HgPSb (P3m1) / Meep, on r2SCAN+rVV10 / polarization extinction ratio (PER) of the wire grid at 193 nm: 7.9 dB / 193 nm transmittance as a wire-grid polarizer: 26 %
Al₄O₁₁Y₄ (P1) / DD-RSH-CAM with spin-orbit coupling / calculated excess of the smallest direct bandgap over the fundamental bandgap at the DD-RSH-CAM level: 0.24 eV
GaLa₃O₆ (Cmc2₁) / r2SCAN+rVV10 / frequency of the softest optical mode at the Brillouin-zone center: 65 cm⁻¹ / highest phonon frequency at Γ with the non-analytical term correction: 653 cm⁻¹
CaSmAl4 (F-43m) / linear response in r2SCAN / electron-phonon coupling constant λ: 0.41
Ta3C2 (R-3m) / Meep, on r2SCAN / polarization extinction ratio (PER) of the wire grid at 365 nm: 28.1 dB / 365 nm transmittance as a wire-grid polarizer: 65 %
Ruddlesden–Popper O₇Sr₃Zr₂ (Cmc2₁) / Boltzmann equation in r2SCAN / wave-like tunneling fraction of the lattice thermal conductivity at 300 K from the Boltzmann transport equation with r2SCAN: 28.29 % / lattice thermal conductivity anisotropy ratio κ_max/κ_min at 300 K (BTE, r2SCAN): 1.13 / r2SCAN BTE phonon thermal conductivity κph in the direction of poorest heat conduction at 300 K: 2.12 W/m-K / mean ratio of phonon line width to phonon frequency at 300 K (DFT-BTE, r2SCAN): 4.12 % / directionally averaged lattice thermal conductivity κL at 300 K from the r2SCAN phonon BTE: 2.28 W/m-K / average lattice thermal conductivity at 300 K for a grain size of 20 nm (r2SCAN): 1.46 W/m-K
CdHf (P4/nmm) / r2SCAN+rVV10 / calculated density: 11.55 g/cm3 / energy above the convex hull of competing phases: -12 meV/atom / E_coh per atom: 4.13 eV atom⁻¹ / electronic density of states at the Fermi level N(EF): 0.51 per eV per atom
CuFe₂O₁₂P₃ (P1̄) / r2SCAN+U / net magnetic moment μ: 0.00 μ_B/atom
In2Ga (I4/mcm), (112) surface / r2SCAN+rVV10 / surface formation energy: 0.57 J/m²
Ga2Ge2O7 (P21/c) / DFT-r2SCAN / calculated density: 4.99 g/cm3 / energy above the convex hull of competing phases: 63 meV/atom / E_coh per atom: 4.87 eV atom⁻¹
AsTi (P6₃/mmc) / r2SCAN+rVV10 / rigidity modulus: 81 GPa / modulus of elasticity in tension: 202 GPa
BaGeO₆Te (P312), (112̄2) facet / DFT-r2SCAN / surface formation energy: 0.88 J/m²
AlPRb (C2/m) / DFT-r2SCAN / splitting between the lowest and next conduction bands at the conduction band minimum: 1.15 eV / smallest energy separation to the next band among states near the valence band maximum: 1.12 eV / smallest principal effective mass of holes: 0.25 mₑ / maximum eigenvalue of the hole effective-mass tensor: 2.04 mₑ / energy separation between the VBM and the opposite-spin valence band edge: 0.00 eV / vertical energy spacing from the valence band edge to the next band below: 1.33 eV
LaNiZn11 (C2/m) / DFT-r2SCAN / lowest principal value of ρe-ph at 300 K from the r2SCAN functional: 18.62 uOhm cm
CuTe₂Y (P2/m) / AMSET without the carriers' screening of phonons (r2SCAN's bands fitted to HSE06's, with spin-orbit coupling) / relative contribution of polar optical phonons to electron scattering in the pure crystal at 600 K: 98 % / AMSET n-type PF_best/PF_worst at 600 K and the optimal doping for the best axis: 6.9 / AMSET-calculated best-axis power factor (PF) at 600 K, maximized over electron concentration: 11.9 μW/(cm K²) / n-type electrical conductivity from AMSET at a carrier density of 10¹⁹ cm⁻³ and T = 600 K: 62 S/cm / AMSET-calculated mobility at 600 K for an electron concentration of 10¹⁹ cm⁻³: 39 cm² V⁻¹ s⁻¹
CuO₄P (C2/c) / r2SCAN+U / calculated density: 3.54 g/cm3 / energy above the convex hull of competing phases: 132 meV/atom
BeGePSb (Cc), temperature: 300, grain: 20 / Boltzmann equation in PET-MAD, on a structure that the potential relaxed and DFT didn't / orientationally averaged lattice thermal conductivity κ_lat with grain-boundary scattering (d = 20 nm, T = 300 K, ML potential, BTE): 3.19 W/m-K
M′-NdO₄Ta / DFT-r2SCAN / bulk modulus: 159 GPa
Ca₂N₂Zr (P3̄m1) / phonons alone in r2SCAN, at 300 K / electron MFP at 300 K from r²SCAN: 15.2 nm
AgIn₂SbTe₂ (I4̄m2) / DFT-r2SCAN / formation energy per atom: -0.32 eV atom⁻¹
Mg₂O₁₂Zr₅ (P1̄) / DFT-HSE06 / calculated bandgap energy: 5.65 eV
calcite-type AlBO₃ / DFT-r2SCAN / rigidity modulus: 153 GPa / modulus of elasticity in tension: 375 GPa
CaGeRu (P4/nmm) / DFT-r2SCAN / formation energy per atom: -0.60 eV atom⁻¹
PdTa (P4/nmm) / DFT-r2SCAN / calculated density: 14.56 g/cm3 / energy above the convex hull of competing phases: -10 meV/atom / E_coh per atom: 6.40 eV atom⁻¹ / electronic density of states at the Fermi level N(EF): 0.48 per eV per atom
D019 Al₃Y (P6₃/mmc), wavelength: 633, thickness: 10 / r2SCAN, for the best-conducting or the mean polarisation (remark: above a zero of ε1 at 1.27 eV that is too damped to count) / lowest plasmon energy ħω_p (highest-conductivity or averaged polarization): 14.62 eV
CMo₂Si₂Th (P4/mmm), (103) facet / DFT-r2SCAN / electron work function: 3.62 eV
AlRb₆Sb₃ (P2₁/m) / full matrix elements in PBEsol, on HSE06's bands / electron mobility calculated with full electron–phonon matrix elements: 180 cm² V⁻¹ s⁻¹
α-MnMoO4-type CrO₄V (C2/m) / r2SCAN+U / rigidity modulus: 63 GPa / modulus of elasticity in tension: 168 GPa
Zr6ON2 (Pnnm), (103) surface / DFT-r2SCAN / surface formation energy: 2.02 J/m²
InSn2Te3 (P-3m1), (10-13) surface / r2SCAN+rVV10 / electron work function: 4.31 eV
Cu2BeSnSe4 (I-4) / DD-RSH-CAM with spin-orbit coupling / calculated excess of the smallest direct bandgap over the fundamental bandgap at the DD-RSH-CAM level: 0.00 eV
stannite CdCu₂SiTe₄ / Boltzmann equation in r2SCAN+rVV10 / wave-like tunneling fraction of the lattice thermal conductivity at 300 K from the Boltzmann transport equation with r2SCAN: 1.95 % / lattice thermal conductivity anisotropy ratio κ_max/κ_min at 300 K (BTE, r2SCAN): 1.27 / r2SCAN BTE phonon thermal conductivity κph in the direction of poorest heat conduction at 300 K: 4.28 W/m-K / mean relative phonon linewidth at 300 K (dispersion-corrected r2SCAN): 1.6 % / directionally averaged lattice thermal conductivity κL at 300 K from the r2SCAN phonon BTE: 5.04 W/m-K